DFT results

We ran hybrid DFT (HSE06) on V_O + N near the interface of a-Al2O3 on a-InGaZn4O7 (0.2 Å into the amorphous InGaZn4O7 from interface 2) (remark: one site in one model; not checked against measurements) and found that its binding energy Eb referenced to an isolated N atom, positive for a bound state, with the defect charge unchanged at +1 is 2.98 eV, its binding energy Eb referenced to an isolated N atom, positive for a bound state, with the defect charge unchanged at 0 is 4.00 eV and its Eb(N) at EF = EC of a-InGaZn4O7 (vs. free N atom, Eb > 0 means bound) is 4.79 eV.